DFT results

At the HSE06 ΔSCF on r2SCAN+rVV10 geometries level, a surface Zn atom (bonded to 2 O and F, and to F of the adsorbate; 2.7 Å below the adsorbate-free surface's top heavy atom) beside reacted WF6 (split into F5W (on O and Zn) and F (on Zn)) on fluorinated wurtzite ZnO(10$\bar{1}$0) with 11.9 F per nm² (coverage 0.75 per nm²) (remark: its lab check passed, but had no case like this; the surface is metastable, as it has a lower form; its calibration, in a metal, may not carry over; other products may be lower) shows a core-level Zn 2p3/2 binding energy (from the vacuum level of the adsorbate-free surface, calibrated to one measured line) of 1028.91 eV.